Q: What does PBEsol give for ZnSnBi2 in P4/mmm (remark: doubtful: it relaxed to a cell whose proportions differ from the given one's by over 8%)?
A: The density of states N(E) averaged over approximately E_F ± 0.2 eV is 0.556 states/eV per atom and the mean Fermi speed is 9.024 10⁵ m/s.